Simulation summary

BiGaLaSb (No. 4), Bi-site Sn, 1 in 8 by BEEF-vdW (remark: doubtful: it includes the strain energy of another functional's geometry) -> substitution energy E_sub 0.19 eV
AsSbY2 (No. 166), Y-site Hf, 1 in 14 by r²SCAN -> substitution energy E_sub 1.64 eV
MnNi3 (No. 194), Mn-site Fe, 1 in 6 by MACE-MPA-0 (machine-learned potential) -> substitution energy E_sub 0.10 eV
chalcopyrite AgGaSe2 (No. 122), Ga-site Zn, 1 in 10 by r²SCAN -> substitution energy E_sub 0.68 eV
AlIn6PSb6 (No. 1), In-site Pb (site 3 of 3), 1 in 12 by MS-B86bl (remark: doubtful: it includes the strain energy of another functional's geometry) -> substitution energy E_sub 0.86 eV
TiRh3 (Pm-3m), Mo substituting for Ti, 1 in 8 by optPBE-vdW -> substitution energy E_sub 1.27 eV
Al6Ru5 (No. 12), Al-site Ni (13-fold site), 1 in 18 by BEEF-vdW -> substitution energy E_sub 1.84 eV
AlCo8Nb2Ni (No. 156), Co-site Au (site 4 of 4), 1 in 24 by PET-OMat-S (machine-learned potential) -> substitution energy E_sub 0.88 eV
O8Sr2Ti3 (No. 12), Ti-site Sc (site 2 of 2), 1 in 6 by PBEsol -> substitution energy E_sub 1.71 eV
CaGePtSi2 (No. 107), Ge-site As, 1 in 9 by PET-OMAD-S (machine-learned potential) -> substitution energy E_sub 0.02 eV
Ge2Mg6Sr (No. 123), Ge-site Si, 1 in 8 by PBEsol -> substitution energy E_sub 0.34 eV
S2SeZn3 (No. 186), S-site P (site 1 of 2), 1 in 16 by PBEsol -> substitution energy E_sub 2.21 eV
B4HfY (No. 164), Hf-site Zr, 1 in 9 by HSE06 (remark: doubtful: it includes the strain energy of another functional's geometry) -> substitution energy E_sub -0.03 eV
perovskite GeO3Zn (No. 62), Zn-site Te, 1 in 8 by PBEsol -> substitution energy E_sub 4.68 eV
Sr3Cu4Al2 (C2/m), Y substituting for Sr (15-fold site), 1 in 9 by r2SCAN+SOC (remark: doubtful: it includes the strain energy of another functional's geometry) -> substitution energy E_sub -0.38 eV
CoPd3Si4 (No. 6), Si-site As (site 4 of 4), 1 in 16 by r2SCAN+rVV10+SOC (remark: doubtful: it includes the strain energy of another functional's geometry) -> substitution energy E_sub 0.62 eV
BPt2 (No. 194), Pt-site Au, 1 in 16 by AM05 (remark: doubtful: it includes the strain energy of another functional's geometry) -> substitution energy E_sub 0.73 eV
MgO2 (No. 205), Mg-site Pb, 1 in 16 by revTPSS (remark: doubtful: it includes the strain energy of another functional's geometry) -> substitution energy E_sub 5.14 eV
GaIn8Pt3 (No. 221), Pt-site Al, 1 in 6 by PBEsol -> substitution energy E_sub 1.87 eV
Al7Cu2Sc3 (No. 12), Al-site Si (6-fold site), 1 in 21 by r²SCAN -> substitution energy E_sub 0.17 eV
YRhSb (F-43m), La substituting for Y, 1 in 8 by rMS-RPBEl (remark: doubtful: it includes the strain energy of another functional's geometry) -> substitution energy E_sub 0.25 eV
AlAs4GaIn2 (No. 121), Ga-site Pb, 1 in 5 by PET-OMat-S (machine-learned potential) -> substitution energy E_sub 1.12 eV
AgAu4Mg2Zn (No. 123), Mg-site Cu (14-fold site), 1 in 8 by SevenNet-0 (machine-learned potential) -> substitution energy E_sub 1.44 eV
CdF6MgRb2 (No. 123), F-site Cl (next to 2 Cd), 1 in 18 by SevenNet-l3i5+D3(BJ) (machine-learned potential) -> substitution energy E_sub 2.41 eV